Calculated properties

Within r2SCAN, an In atom (with a share of the trapped electrons; neighbours O at 2.10, 2.24, 2.26 and 2.38 Å; nearest metal In at 2.95 Å; 2.73 Å from the defect) at an O vacancy holding one H (charge -1; as H on metal; the missing O was bonded to 2 In and 1 Ga; nearest metals Ga at 1.6 Å, In at 2.1 Å, In at 2.7 Å, Ga at 3.5 Å and Ga at 3.6 Å) in a-InGaZnO$_{4}$ obtained at a quenching rate of 270 K ps⁻¹ (remark: not checked against measurements; a learned potential made the glass; it may ionize in a larger cell; metals trap two of the electrons, and in HSE06 such forms are almost never as stable as charge +1; without the cell's charged background, about 0.2 eV higher per unit of positive charge; with the core hole its sign may differ) is found to have an In 1s XPS binding energy shift (initial-state approximation) referenced to the mean of all In sites in the defect-free film of 0.21 eV and a change in the atom's initial-state In 1s binding energy on introducing the defect of -0.12 eV.
the reaction Mo(CH2CHCH2)Cp(CO)2* → Mo(cyclo[CCHCHCHCH])(CH2CHCH2)(CO)2* + H* on Mo(321) was studied in rev-vdW-DF2 (remark: a lower path, on which other bonds change too, may exist; the barrier may be far too high, as the path may not begin at the reactant's lowest pose), where its C-H bond length in the transition state (breaking bond) equals 1.53 Å, its abs(ν$_{imag}$) at the TS, rigid slab equals 1013 1/cm, its Bader charge on the adsorbate in the transition state (net) equals -2.81 e and its zero-point energy contribution to the forward activation barrier equals -0.03 eV.
Within r2SCAN+rVV10, the reaction Hf(NMe2)4 → Hf(NMe2)3* + NMe2* (dissociative adsorption) on bare Ru(0001) surface (lateral cell area of 1.01 nm²) (remark: crowded by its periodic images) is found to have a TS bond length of the Hf–N bond that is cleaved of 2.57 Å and a lower bound on the size of the imaginary frequency along the reaction coordinate at the TS of 82 1/cm.
AuIn2 (space group Fm-3m) (r2SCAN structure) was studied in r2SCAN + spin-orbit coupling, where its Sharvin conductance per unit area through the (001) plane equals 0.640 ×10¹⁵ S/m², its Sharvin conductance per unit area through the (110) plane equals 0.642 ×10¹⁵ S/m² and its Sharvin conductance per unit area through the (111) plane equals 0.667 ×10¹⁵ S/m².
Within PBEsol, wurtzite GaN with Sb on 8.33% of the cation sites (stress-free, one quasi-random Ga44Sb4N48 cell, single domain) (remark: the same calculation in r2SCAN+rVV10 missed its lab check; the gap is narrow, which makes responses unsure) is found to have a d$_{33}$ of 0.0 pm/V, a d$_{31}$ of 0.1 pm/V, a d$_{15}$ of -3.2 pm/V and an effective piezoelectric coefficient d33,f of a clamped film along c of 0.05 pm/V.
One H2O molecule in amorphous SiOₓ with x = 1.5 (modelled as Si44O66) (at one cell's lowest site, centred 2.69 Å from the nearest atom of the undisturbed glass, closest contact H to O 1.88 Å) was studied in r2SCAN on r2SCAN+rVV10 geometries (remark: not checked against measurements; the glass is a bond-switching model), where its E(host + dissolved gas) − E(host) − E(free gas) equals -0.47 eV.
Within r2SCAN ΔSCF on r2SCAN+rVV10 geometries, a surface Al atom (bonded to 5 O; 1.5 Å below the adsorbate-free surface's top heavy atom) beside intact adsorbed MoF6 on bare α-Al2O3(0001) (coverage 0.73 per nm²) (remark: its lab check passed, but had no case like this; partly dissociated, with a bond stretched by over 18%; its calibration, in a metal, may not carry over; at best metastable, as a reacted form is lower; a bond of the surface opens) is found to have a binding energy E$_{b}$ of the aluminum 2p3/2 level with respect to the vacuum level of the surface without adsorbates (calibrated to one measured line) of 78.90 eV.
A Mo-on-Si substitution in 3C-silicon carbide (defect conc. 1E20/cm³, zero charge, 2 unpaired e⁻) was studied in r2SCAN + T-matrix and Boltzmann transport (remark: this method missed its lab check; leaves out scattering by the defect's spin or reorientation; may not be converged in the phonon mesh), where its phonon thermal conductivity k$_{ph}$ at 300 K for a Casimir length of 20 nm equals 30.7 W m⁻¹ K⁻¹, its phonon thermal conductivity k$_{ph}$ at 300 K for a Casimir length of 100 nm equals 68.0 W m⁻¹ K⁻¹ and its phonon thermal conductivity k$_{ph}$ at 300 K for a Casimir length of 1000 nm equals 110 W m⁻¹ K⁻¹.
the reaction O3* → O2* + O* on Ir(111) precovered with 9.7 O per nm² (1.03 nm² cell) was studied in rev-vdW-DF2 (remark: this method missed its lab check on clean surfaces' barriers; the layer rearranges into a higher form than its reference, and a lower one may exist; the search may have missed a lower arrangement of the layer; the barrier may be too low, as DFT didn't follow the whole path), where its reverse barrier referenced to the products adsorbed separately equals 1.08 eV and its apparent activation energy relative to the gas-phase reactant equals -1.57 eV.
Within transition-state theory on rev-vdW-DF2//r2SCAN+rVV10, butanethiol adsorbed on bare Cu(100) (1.01 nm² cell) (remark: this method missed its lab check on desorption) is found to have an Arrhenius desorption activation energy of the intact molecule at 250 °C of 0.92 eV, a log10 of the molecular desorption rate constant in s⁻¹ at 150 °C of 6.3, a log10 of the molecular desorption rate constant in s⁻¹ at 250 °C of 8.4, a log10 of the molecular desorption rate constant in s⁻¹ at 350 °C of 9.8 and a log10 of the molecular desorption rate constant in s⁻¹ at 450 °C of 10.8.
Within r2SCAN+rVV10, the etch step (*Si)(*SiH)2Si(OH) + H2O(g) + H2O(g) → (*Si)(*SiH)Si(OH)2 + *SiH2 + H2O(g) (H2O breaking the Si-Si chain bond, with a second H2O as the proton's relay) on H-covered Si(110) with one adatom bound to each topmost Si (1.25 nm² slab model) is found to have a ZPE correction to the activation energy from the adsorbed state of -0.12 eV, a ΔE$_{ZPE}$ of the transition state vs. separated reactants of 0.07 eV, a zero-point contribution to the pre-reaction co-adsorption energy of the two molecules of 0.19 eV and a ZPE correction to the reaction energy (separated reactants → separated products) of 0.05 eV.
A Ga atom (bonded to 4 O at 1.81 to 1.85 Å) in amorphous 1:3:2 indium-gallium-zinc oxide (quenched structure 7, no defects) was studied in LAK on r2SCAN geometries (remark: such values missed their lab check; a learned potential made the glass; the sign means little, as η is near 1), where its ⁷¹Ga NMR quadrupolar coupling parameter C_Q equals -8.1 MHz.
The reaction MoOF4 → MoF4* + O* at a full inhibitor layer of butanethiol (bound by BuSH → C4H9* + S* + ½ H2; 2.7 per nm²) on bare W(110) (1.48 nm² cell) was studied in optB88-vdW//r2SCAN+rVV10 (remark: not checked against measurements; the inhibitors move aside, over an unknown barrier), where its ΔE, separated reactants → adsorbed products equals -2.29 eV.
Within ωB97M-V//r2SCAN+rVV10, the reaction [C2H3O2]* + Hf(MeCp)2Me2 → Me* + [C2H3O2]Hf(MeCp)2Me (Hf(MeCp)2Me2 = dimethylbis(methylcyclopentadienyl)hafnium) at a full inhibitor layer of acetic acid (bound by AcOH + OH* → C2H3O2* + H2O; 3.4 per nm²) on amorphous SiO$_{2}$ with 4.1 OH/nm² (slab cell with a surface area of 1.45 nm²) (remark: not checked against measurements; one patch of a glass that a learned potential made; the slab has a lower form) is found to have a ΔE, separated reactants → adsorbed products of -1.48 eV.
The 12 O atoms (those within 4 Å of the defect) at an O vacancy (charge 0; the missing O was bonded to 4 In; nearest metals In at 1.9 Å, In at 2.1 Å, In at 2.2 Å, Ga at 3.3 Å and In at 3.6 Å) in non-crystalline In-Ga oxide of metal composition In:Ga = 1:2 was studied in r2SCAN (remark: not checked against measurements; a learned potential made the glass), where its average initial-state O 1s BE shift vs. the same atoms in the defect-free cell equals -0.09 eV.
polar orthorhombic (Pca21) ZrO$_{2}$ with Sb on 6.25% of the cation sites and compensating vacancies on 1.56% of the O sites (relaxed lattice parameters and positions (zero stress), one Zr$_{30}$Sb$_{2}$O$_{63}$ SQS, no configurational averaging) was studied in HSE06, where its tr(ε^S)/3 (static, relative) equals 25.7, its ε$_{11}$^S (static, a = long axis) equals 22.7, its static relative permittivity ε$_{r}$ along the b axis at constant strain equals 27.2 and its ε$_{33}$^S (static, polar axis c) equals 27.3.